{"formula": "InGaAl2Se6", "sg": "R3", "case": "neutral missing Se atom (site 1 of 2), 30-atom host supercell", "xc": "GGA-PBEsol", "mean outward shift of the defect site's first shell of neighbours [Å]": -0.060, "largest shift of a host atom [Å]": 1.148}
{"formula": "LiSi2N3", "sg": "Cmc21", "case": "(110) surface plane, 4.6 Å thick film", "xc": "r²SCAN", "surface energy [J/m2]": 1.87}
{"formula": "RuAl2", "sg": "Fddd", "case": "neutral missing Ru atom, 24-atom simulation cell, Al-rich chemical potentials", "xc": "GGA-PBEsol", "defect formation energy [eV]": 1.47}
{"formula": "orthorhombic NiGe", "sg": "Pnma", "case": "(010) surface plane, 3.5 Å thick film", "xc": "GGA-PBE", "work function [eV]": 4.74}